First-principles data

PbBrCl3 (space group P-1), gap: HSE06, wavelength: 589, thickness: 500 | r2SCAN+rVV10 with independent particles and HSE06's gap, at long wavelengths | static refractive index in the independent-particle approximation: 2.15 | zero-frequency birefringence at the independent-particle level: 0.656
Zr2NS2Cl (space group P-3m1), temperature: 300 | Boltzmann equation in r2SCAN+rVV10 | average lattice thermal conductivity at 300 K from the Boltzmann transport equation with r2SCAN: 10.79 W m⁻¹ K⁻¹ | r2SCAN BTE phonon thermal conductivity κph in the direction of poorest heat conduction at 300 K: 1.17 W m⁻¹ K⁻¹ | lattice thermal conductivity anisotropy κ_max/κ_min at 300 K (dispersion-corrected r2SCAN): 13.4 | mean fractional phonon linewidth ⟨Γ/ω⟩ at T = 300 K from vdW-corrected r²SCAN: 2.4 % | fraction of the phonon thermal conductivity carried by interband tunneling at 300 K (r2SCAN BTE): 1 %
Zr2Pb2AsS2 (space group P-3m1) | r2SCAN+rVV10 | total magnetic moment per atom: 0.00 Bohr magnetons per atom
MgAuO2 (space group R-3m) | DFT-r2SCAN | atomic volume: 12.1 Å3/atom
CdAlSbS (space group R3m) | r2SCAN+rVV10 | density ρ: 4.51 g/cm^3 | E_hull (compound itself excluded from the hull): 36 meV atom⁻¹ | cohesive energy of the solid: 3.29 eV atom⁻¹
antifluorite potassium telluride | DFT-HSE06 | computed minimum direct energy gap: 2.99 eV
Ba3Ca2Au2Te2 (space group R-3m), wavelength: 633, thickness: 10 | PBEsol, for the best-conducting or the mean polarisation | energy of the lowest-lying plasmon mode for the most conducting or the mean polarization: 2.05 eV
CaTe3 (space group P4/mmm), compare: mixture | BEEF-vdW | BEEF-vdW formation energy: -0.775 eV atom⁻¹ | Bayesian error estimate for the energy of formation (BEEF-vdW): 0.093 eV atom⁻¹ | uncertainty in the energy above the competing-phase mixture: 37 meV atom⁻¹ | proportion of ensemble members predicting it to be more stable than the competing-phase mixture: 4 %
KLiBeF4 (space group R3) | r2SCAN+rVV10 | E_f: -3.33 eV atom⁻¹
Zr3Zn (space group P4/mmm), no spin | DFT-r2SCAN | atomic volume: 21.0 Å3/atom
GdCo4B4 (space group P42/nmc) | a learned potential, at 300 K with vibrations, on a structure that the potential relaxed and DFT didn't | finite-temperature volume V at 300 K (MLIP, vibrations included): 9.80 Å3/atom
NaSiBO4 (space group R3c) | DFT-r2SCAN | high-frequency dielectric constant: 2.16